Simulation summary

silica [C2/c], bromine substitutional on oxygen (Br_O) (site 1 of 3), 8.33% Br by DFT-LDA => net spin magnetisation per cell 1 μ_B, largest atomic spin magnetic moment 0.262 μ_B
delafossite ScCuO₂ [R3̄m], manganese substitutional on scandium (Mn_Sc), 1 in 13 by DFT (PBEsol) => net spin magnetisation per cell 4 μ_B, largest atomic spin magnetic moment 3.461 μ_B
NaLiZnO₂ [C2/m], cobalt substitutional on lithium (Co_Li), 1 in 6 by PBEsol+SOC => net spin magnetisation per cell 2.07 μ_B, largest atomic spin magnetic moment 1.968 μ_B, max. abs. orbital moment on a single atom 0.147 μ_B
InS, Sn substituting for In in a sheet, 1 in 18 by HSE12s (remark: doubtful) => net spin magnetisation per cell 1 μ_B
ε-molybdenum(VI) oxide, silicon substitutional on oxygen (Si_O) (site 3 of 3), 1 in 24 by rVV10 (remark: doubtful) => net spin magnetisation per cell 0.444 μ_B, largest atomic spin magnetic moment 0.053 μ_B
Rb₂ZnGe [Cmcm], neutral germanium vacancy defect (Vac_Ge), 32-atom cell by DFT (PBEsol) (remark: doubtful: the moment doesn't fit the electron count, so bands are partly filled on this k-mesh) => net spin magnetisation per cell 0.502 μ_B, largest atomic spin magnetic moment 0.018 μ_B
InAl₅P₆ [C222], neutral aluminum vacancy defect (Vac_Al) (site 3 of 3), 24-atom cell by DFT (PBEsol) (remark: doubtful) => net spin magnetisation per cell 0.423 μ_B, largest atomic spin magnetic moment 0.040 μ_B
Fe3O4 [I41/amd], Li substituting for Fe (4-fold site), 1 in 12 by HISS => net spin magnetisation per cell 53 μ_B, largest atomic spin magnetic moment 4.220 μ_B
Rb₂ZnAsH [P2₁/m], aluminum substitutional on zinc (Al_Zn), 1 in 6 by DFT (PBEsol) => net spin magnetisation per cell 1 μ_B, largest atomic spin magnetic moment 0.045 μ_B
Li₂MgCoF₆ [R3], neutral fluorine vacancy defect (Vac_F) (site 1 of 2), 40-atom cell by r2SCAN+rVV10 => net spin magnetisation per cell 11 μ_B, largest atomic spin magnetic moment 2.684 μ_B
AgInTe2 [I-42d], Mo substituting for Ag, 10% Mo by DFT (PBEsol) (remark: doubtful) => net spin magnetisation per cell 0.252 μ_B, largest atomic spin magnetic moment 0.105 μ_B
SbTeCl [P3m1], neutral tellurium antisite on the chlorine site (Te_Cl), 27-atom cell by vdW-DF-C09 (remark: doubtful: the moment doesn't fit the electron count, so bands are partly filled on this k-mesh) => net spin magnetisation per cell 0.740 μ_B, largest atomic spin magnetic moment 0.241 μ_B
Nb₄Pt₅Sn₅ [P1], aluminum substitutional on platinum (Al_Pt) (7-fold site), 1 in 10 by r2SCAN+rVV10 => net spin magnetisation per cell 1 μ_B, largest atomic spin magnetic moment 0.440 μ_B
Y₃NO₃ [R3̄m], neutral yttrium vacancy defect (Vac_Y) (next to 2 N and 4 O), 28-atom cell by MGGAC (remark: doubtful: the moment doesn't fit the electron count, so bands are partly filled on this k-mesh) => net spin magnetisation per cell 2.447 μ_B, largest atomic spin magnetic moment 0.731 μ_B
MgZn₇S₄Se₄ [P1], neutral zinc vacancy defect (Vac_Zn) (site 4 of 7), 32-atom cell by DFT (PBEsol) (remark: doubtful: the moment doesn't fit the electron count, so bands are partly filled on this k-mesh) => net spin magnetisation per cell 0.551 μ_B, largest atomic spin magnetic moment 0.141 μ_B
CsFeF4 [P4/nmm], Ra substituting for Cs (site 2 of 2), 1 in 4 by DFT (PBEsol) (remark: not the ground state) => net spin magnetisation per cell 19 μ_B, largest atomic spin magnetic moment 4.065 μ_B
BaThP2O8 [C2/c], neutral antisite thorium on the barium sublattice, calculated in a cell of 48 atoms by r2SCAN+D3(BJ)-ATM => net spin magnetisation per cell 2 μ_B, largest atomic spin magnetic moment 0.861 μ_B
NbCo₄Cu [F4̄3m], zinc substitutional on cobalt (Zn_Co), 1 in 16 by vdW-DF (remark: doubtful) => net spin magnetisation per cell 10.49 μ_B
Ba₄GaTaO₈ [Cmmm], rubidium substitutional on barium (Rb_Ba) (site 1 of 2), 12.5% Rb by DFT (PBEsol) => net spin magnetisation per cell 1 μ_B, largest atomic spin magnetic moment 0.200 μ_B
chalcopyrite copper gallium telluride, manganese substitutional on copper (Mn_Cu), 1 in 8 by DFT (PBEsol) => net spin magnetisation per cell 4.074 μ_B, largest atomic spin magnetic moment 3.813 μ_B
indium vanadate-I, carbon substitutional on oxygen (C_O) (site 4 of 5), 1 in 16 by DFT-LDA => net spin magnetisation per cell 2 μ_B
hafnium titanate [P4̄2₁m], chlorine substitutional on oxygen (Cl_O) (next to 2 Hf and 1 Ti), 1 in 16 by PBEsol+U => net spin magnetisation per cell 1 μ_B, largest atomic spin magnetic moment 0.536 μ_B
SrCa₂TeO₆ [R3̄], nitrogen substitutional on oxygen (N_O), 1 in 18 by DFT (PBEsol) => net spin magnetisation per cell 1 μ_B, largest atomic spin magnetic moment 0.638 μ_B
Rb₄K₂Fe₂O₅ [Cm], aluminum substitutional on iron (Al_Fe) (site 1 of 2), 1 in 4 by r2SCAN meta-GGA => net spin magnetisation per cell 3 μ_B, largest atomic spin magnetic moment 3.284 μ_B
Cu2ZnSnSe4 [I-42m], Fe substituting for Cu, 1 in 10 by DFT (PBEsol) (remark: doubtful: the moment doesn't fit the electron count, so bands are partly filled on this k-mesh) => net spin magnetisation per cell 3.37 μ_B, largest atomic spin magnetic moment 2.833 μ_B
MgH₂OCl₂ [Pnma], selenium substitutional on chlorine (Se_Cl) (4-fold site), 12.5% Se by LDA+SOC (remark: doubtful: the moment doesn't fit the electron count, so bands are partly filled on this k-mesh) => net spin magnetisation per cell 0.663 μ_B, largest atomic spin magnetic moment 0.345 μ_B, max. abs. orbital moment on a single atom 0.058 μ_B
InAl2BP4 [R3m], neutral B vacancy, 32-atom cell by mTASK => net spin magnetisation per cell 1.083 μ_B, largest atomic spin magnetic moment 0.226 μ_B
MnHfAs₂O₈ [I4̄m2], neutral manganese antisite on the arsenic site (Mn_As) (site 2 of 2), 36-atom cell by r2SCAN+rVV10 (remark: not the ground state) => net spin magnetisation per cell 17 μ_B, largest atomic spin magnetic moment 4.420 μ_B
Co4PtNi [P6/mmm], neutral Pt vacancy, 36-atom cell by r2SCAN meta-GGA (remark: doubtful) => net spin magnetisation per cell 53.64 μ_B
Ge₃SiC₄ [P6̄m2], neutral germanium vacancy defect (Vac_Ge) (site 1 of 2), 32-atom cell by r2SCAN+rVV10 => net spin magnetisation per cell 4 μ_B, largest atomic spin magnetic moment 0.815 μ_B
GdBiO₃ [Cm], neutral oxygen vacancy defect (Vac_O) (site 4 of 4), 30-atom cell by r2SCAN meta-GGA => net spin magnetisation per cell 42 μ_B, largest atomic spin magnetic moment 6.915 μ_B
α-uranium(VI) oxide [P3̄m1], chlorine substitutional on oxygen (Cl_O) (2-fold site), 1 in 27 by HSE06 hybrid DFT => net spin magnetisation per cell 1 μ_B, largest atomic spin magnetic moment 1.017 μ_B